{"formula": "Y4In2O", "sg": "I4/mmm", "case": "temperature: 300", "xc": "Boltzmann equation in r2SCAN", "mean phonon Γ/ω (r2SCAN, 300 K) [%]": 25.4}